Simulation summary

According to LDA (CP2K, unrelaxed, minimal basis), a Σ17(410) copper grain boundary with sulfur replacing the host atoms at the roomy site and the tight site has a specific resistance γ_R of 0.662 fΩ m².

According to LDA (CP2K, unrelaxed, minimal basis), a Σ3(111) grain boundary in Mo with S for its tight atom has a specific resistance γ_R of 0.828 fΩ m².